First-principles data

With harmonic transition-state theory on RPBE//rev-vdW-DF2, we obtain for the reaction Hdmap* → dmap* + H* on Ni/Si-terminated NiSi(010) (axes b < a < c) (Hdmap: 1-dimethylamino-2-propanol, dmap: 1-dimethylamino-2-propoxide) a log10 of the forward rate constant in s⁻¹ (200 °C) of 11.2, a log10 of the forward rate constant in s⁻¹ (300 °C) of 11.5, a log10 of the forward rate constant in s⁻¹ (400 °C) of 11.7, a log10 of the backward rate constant in s⁻¹ (300 °C, per site at unit coverages) of 2.1 and a log10 of the reaction probability per collision from the gas (300 °C) of -8.5. Calculations on O-deficient site (V_O) with added S close to the a-SiO₂/a-InGaZnO₄ interface (0.8 Å into the a-InGaZnO₄ from interface 1) with TASK (remark: one site in one model; shallow levels aren't counted; includes a wider rearrangement of the stack) yield a stable charge with the Fermi level at the VBM of amorphous InGaZnO4 of 4 e and a stable charge with the Fermi level at the CBM of amorphous InGaZnO4 of 0.00 e. With PBEsol, we obtain for a Nb dopant on a C site (Nb(C)) in 4H-silicon carbide (4H structure, niobium relaxes away from the quasi-cubic carbon site, net charge +2, 1 electron unpaired) (remark: from a small supercell, whose images affect the defect strongly) a distance from Nb to Si (the 4th nearest Si among the neighbors of Nb and of its starting site) of 2.67 Å and a stretching force constant between Nb and Si (the 4th nearest Si among the neighbors of Nb and of its starting site) of 4.6 eV/Å². Calculations on a surface O atom (bonded to Ga, Zn and In, and to Hf of the adsorbate; 1.7 Å below the adsorbate-free surface's top heavy atom) beside intact adsorbed HfCl4 on bare a-InGaZnO₄ (areal coverage of 0.86 per square nanometer) with r2SCAN ΔSCF on r2SCAN+rVV10 geometries (remark: its lab check passed, but had no case like this; one small patch, and a learned potential made the glass) yield a core-level O 1s binding energy (from the vacuum level of the adsorbate-free surface, calibrated to one measured line) of 536.49 eV, a core-level O 1s binding-energy shift (relative to the substrate's own line) of 0.45 eV, an initial-state part of the O 1s shift (relative to the substrate's own line) of 0.53 eV and a final-state (screening) part of the O 1s shift (relative to the substrate's own line) of -0.08 eV. Calculations on a Sb dopant on a P site (Sb(P)) in zinc-blende gallium phosphide (F4̄3m) (optimal growth conditions for doping, Sb at 0 eV and P at -0.58 eV on a chemical-potential scale where the pure elements are 0) with r2SCAN with HSE06 band edges (remark: not checked against measurements) yield a formation energy with Fermi level at valence band top (charge 0) of 0.59 eV and a formation energy with Fermi level in mid gap of 0.59 eV. Calculations on the gas-phase dissociative electron attachment e⁻ + Hf(SiCl3)Cl3 → HfCl3 + SiCl3⁻ with B2GP-PLYP-D3(BJ)//ωB97X-D3(BJ) (remark: not checked against measurements) yield a thermochemical threshold energy at 0 K of 0.03 eV. Calculations on the gas-phase dissociative ionization e⁻ + WF(NH2) → WF⁺ + NH2 + 2 e⁻ with B2GP-PLYP-D3(BJ)//ωB97X-D3(BJ) (remark: not checked against measurements; a ground state's spin is unsure) yield a thermochemical threshold energy at 0 K of 12.55 eV. With RPBE on rescaled rev-vdW-DF2 geometries, we obtain for Hf in place of one Si atom 4.4 Å below the Si-terminated tetragonal MoSi2(112) surface (remark: the same calculation in rev-vdW-DF2 missed its lab check on pure metals) a substitution energy (Hf taken from solid Hf, Si returned to solid Si) of 1.16 eV. Calculations on [Cd(HO₂)(H₂O)₅]⁺ in aqueous solution (octahedral, singlet, ligand bound by 1 O, protonated at O; ligand, in any protonation state: peroxide) with B3LYP-D4/C-PCM with no outer waters (remark: a structure keeps a stray imaginary mode) yield a O-H bond length of the most positive H of 0.971 Å, a zero-point energy of 356.8 kJ/mol and a coordination number of Cd of 6. Calculations on the gas-phase ion-pair formation e⁻ + Cu(CO)2 → Cu(CO)⁻ (as loosely held pieces) + CO⁺ + e⁻ with PBE0-D3(BJ)//ωB97X-D3(BJ) (remark: not checked against measurements; a ground state's spin is unsure) yield a thermochemical threshold energy at 0 K of 14.61 eV. Calculations on oxygen-deficient antipolar Pbca HfO₂ with cation fractions of 6.25% La and 6.25% Gd compensated by vacancies at 3.12% of the oxygen positions (zero stress, one Hf₂₈La₂Gd₂O₆₂ special quasirandom structure (SQS)) with PBEsol (remark: not checked against measurements) yield an energy relative to the polar Pca21 phase of -3.0 meV per formula unit. With r²SCAN, we obtain for CoSi2 (Fm-3m) (fluorite-type structure, in shear on (001) along [100], other stresses relaxed) a strain normal to the plane (at 1.4% shear strain) of 0.0 %, a strain normal to the plane (at 3.5% shear strain) of -0.1 % and a strain normal to the plane (at 7% shear strain) of -0.5 %. Calculations on the gas-phase reaction AlEt2Cl → AlEtCl + Et with CCSD(T)//PBE0-D3(BJ) (remark: not checked against measurements) yield a bond dissociation enthalpy at 298 K of 321.6 kJ/mol. With optB88-vdW//rev-vdW-DF2, we obtain for the Cl-transfer step from adsorbed SiH₃Cl to the Mo(111) surface, SiH₃Cl* → SiH₃* + Cl* (remark: the same calculation in rev-vdW-DF2 missed its lab check; it probably has a faster way to split) an activation barrier from the adsorbed reactant of 0.07 eV and an energy of the transition state relative to the gas-phase reactant of -1.78 eV. With PBEsol ΔSCF on r2SCAN geometries, we obtain for a Ti atom (bonded to 5 N at 2.00 to 2.38 Å, 1 O at 2.20 Å and 1 Cl at 2.39 Å; bonded to the added Cl; in the electrode's outer plane) at Cl on O's site (2.1 Å into the monoclinic ZrO2(010) from the electrode's outer plane) in a stack of monoclinic ZrO2(010) between TiN(001) electrodes with 5.5 more O per nm² (remark: atoms' shifts narrowly missed their lab check; one small model of the interface) a core-level Ti 2p binding-energy shift (relative to the same atom without the defect) of -0.57 eV, an initial-state part of the Ti 2p shift (relative to the same atom without the defect) of -0.46 eV and a final-state (screening) part of the Ti 2p shift (relative to the same atom without the defect) of -0.11 eV. With rev-vdW-DF2, we obtain for Si-terminated TiSi(210) (lattice constants b < c < a) with adsorbed SiCl₂I₂ (remark: an adsorbate has partly split; some starts fell apart, so it may be short-lived) a zero-point energy change on adsorption of -0.01 eV, a net Bader charge on the adsorbate of -0.95 e, a work function change on adsorption (one adsorbate per 0.97 nm²) of 0.32 eV and a highest harmonic wavenumber of the adsorbate of 492 cm-1.